Simulation summary

Task: estimate the r2SCAN on r2SCAN+rVV10 geometries result for a free-standing (010) slab of monoclinic (P21/c) Hf0.5Zr0.5O2 with 6 cation layers (Hf and Zr in alternate planes, with 1 × (3 O replaced by 2 N) on each face per 27 Å² cell) (remark: not checked against measurements).
Answer: absolute difference in E_vac between the top and bottom surfaces 0.09 eV